Simulation summary

DFT-HSE06 gives CuAl2O4 (space group Fd-3m) (+1% uniaxial strain along [001]) a largest spin moment on one atom of 0.772 μB.
DFT-HSE06 predicts that Fe$_{2}$S$_{3}$N (space group Cc, #9) has a largest spin moment on one atom of 0.971 μB.